Simulation summary

At the r2SCAN+U level, Rb2LiFeMo3O12 in Pnma, #62 shows a nearest neighbours (Mo–O) of 1.72 Å, a nearest neighbours (Li–O) of 1.90 Å, a nearest neighbours (Fe–O) of 1.96 Å and a nearest neighbours (Rb–O) of 2.82 Å.